Simulation summary

bare (010) surface of NiSi (space group Pnma, b < a and b < c), surface Si atom (bonded to 4 Ni and Si, and to Ta of the adsorbate; level with the adsorbate-free surface's top heavy atom) beside reacted TaCl5 (split into Cl3Ta (on Ni and Si) and 2 × Cl (on Si)), surface coverage 0.89 nm⁻²; r²SCAN+rVV10 (remark: the thin slab distorts; the surface is metastable, as it has a lower form; other products may be lower); smallest bond length d(Si–Ni): 2.35 Å; longest Si-Ni bond distance: 2.51 Å; length of the Si–Si bond: 2.54 Å; surface–adsorbate Si–Ta bond length: 2.46 Å